DFT results

We ran DFT (r2SCAN) on an O atom (bonded to 1 In and 2 Zn; 3.35 Å from the defect) at interstitial H (charge +1; as a hydroxyl; nearest metals Ga at 2.4 Å, Zn at 2.5 Å, Zn at 2.7 Å, Zn at 2.7 Å and Zn at 3.2 Å) in a-InGaZnO$_4$ at a low density of 4.75 g/cm³ (remark: such values missed their lab check; a learned potential made the glass) and found that its ¹⁷O quadrupolar coupling constant C_Q is 4.71 MHz and its quadrupole asymmetry parameter η is 0.38.